First-principles data

According to rev-vdW-DF2, Pd2Li3 [No. 166] has a net magnetic moment of 0.00 μB per atom.
According to r2SCAN meta-GGA, Re2WBaN6 [No. 38] has a net magnetic moment of 0.00 μB per atom.
According to r2SCAN meta-GGA, BaCu4Al4 [I4/mmm] has a net magnetic moment of 0.00 μB per atom.
According to r2SCAN meta-GGA, AlLiS2 [No. 122] has a net magnetic moment of 0.00 μB per atom.
At the rev-vdW-DF2 level, TaPo2Te3 [No. 63] shows a net magnetic moment of 0.00 μB per atom.
According to r2SCAN meta-GGA, ScMn3O6 [No. 1] has a net magnetic moment of 0.20 μB per atom.
At the r2SCAN meta-GGA level, W3Gd2O12 [No. 230] (remark: the magnetic order is undecided) shows a net magnetic moment of 0.00 μB per atom.
According to r2SCAN meta-GGA, Gd2Po4O11 [C2/c] (remark: the magnetic order is undecided) has a net magnetic moment of 0.00 μB per atom.
According to r2SCAN meta-GGA, NbYO4 [No. 13] has a net magnetic moment of 0.00 μB per atom.
At the r2SCAN meta-GGA level, MnFeCoAl2B2 [P2/m] shows a net magnetic moment of 0.00 μB per atom.
At the r2SCAN+rVV10 level, SnSe [No. 166] shows a net magnetic moment of 0.00 μB per atom.
According to r2SCAN meta-GGA, TlCl [No. 65] has a net magnetic moment of 0.00 μB per atom.
According to r2SCAN+U, V2CaO6 [No. 12] has a net magnetic moment of 0.00 μB per atom.
At the rev-vdW-DF2 level, CsBi(CO3)2 [P-1] shows a net magnetic moment of 0.00 μB per atom.
According to HSE06+D3, CdMg2Cl6 [No. 162] has a net magnetic moment of 0.00 μB per atom.
According to HSE06+D3, NF3 [R3m] has a net magnetic moment of 0.00 μB per atom.